{"compound": "lattice diffusion of O in Cu", "method": "r2SCAN+rVV10", "remark": "the same calculation in r2SCAN missed its lab check", "activation energy including any defect formation [eV]": 0.63}
{"compound": "GB diffusion of Ti in the Σ5 (310)[001] symmetric tilt GB of fcc Rh", "method": "DFT-PBEsol", "remark": "the same calculation in r2SCAN missed its lab check; may depend on the cell's width", "activation energy including any defect formation (along [001]) [eV]": 1.56, "activation energy including any defect formation (along [1-30]) [eV]": 1.60, "activation energy in the easiest direction minus the bulk's [eV]": -2.51, "activation energy in the easiest direction minus the bulk's, plus the segregation energy [eV]": -2.68}
{"compound": "C diffusion along the [1-210] symmetric tilt boundary with a (20-21) boundary plane in hcp Ru", "method": "RPBE", "remark": "the same calculation in r2SCAN missed its lab check", "activation energy including any defect formation (along [1-210]) [eV]": 0.84, "activation energy including any defect formation (along [10-1-4]) [eV]": 2.40, "activation energy in the easiest direction minus the bulk's [eV]": -0.56, "activation energy in the easiest direction minus the bulk's, plus the segregation energy [eV]": -1.70}